Calculated properties

Zr6Si (No. 125) by r2SCAN → net magnetic moment μ 0.0 μ_B/atom
Pb3ZrO5 (Pca21) by r2SCAN+rVV10 → formation energy from the elements -2.1 eV per atom